| Formula | Space group | Method | Result |
|---|---|---|---|
| hexagonal HfCuIn | P63mc | DFT (r2SCAN) | DOS(E_F) (with SOC) 0.22 per eV per atom |
| Fe2CoPt5 | Pbam | DFT (r2SCAN) | DOS(E_F) (with SOC) 0.47 per eV per atom; spin-orbit-corrected cohesive energy E_coh 5.22 eV/atom |
| La4PtTe2Se | P2/m | r2SCAN+rVV10 | DOS(E_F) (with SOC) 0.63 per eV per atom |
| Ba3Zn2Bi4 | C2/m | r2SCAN+rVV10 | DOS(E_F) (with SOC) 0.15 per eV per atom |
| monoclinic Mn2Pd3Sn | C2/m | DFT (r2SCAN) | DOS(E_F) (with SOC) 0.31 per eV per atom |
| hexagonal LaMn2Pt3 | P6/mmm | DFT (r2SCAN) | DOS(E_F) (with SOC) 0.39 per eV per atom; spin-orbit-corrected cohesive energy E_coh 5.13 eV/atom |
| HfRuGa2 | P21/m | DFT (r2SCAN) | DOS(E_F) (with SOC) 0.48 per eV per atom |
| orthorhombic La3Sb2S | Immm | r2SCAN+rVV10 | DOS(E_F) (with SOC) 0.34 per eV per atom |
| monoclinic GST-225 | Cm | r2SCAN+rVV10 | DOS(E_F) (with SOC) 0.05 per eV per atom |
| tetragonal Sr2Ag4GaSn3 | P-4m2 | DFT (r2SCAN) | DOS(E_F) (with SOC) 0.42 per eV per atom |
| orthorhombic Ba3AcS4 | Cmmm | r2SCAN+rVV10 | DOS(E_F) (with SOC) 0.25 per eV per atom |
| CuAgAu2 | P4/mmm | DFT (r2SCAN) | DOS(E_F) (with SOC) 0.27 per eV per atom |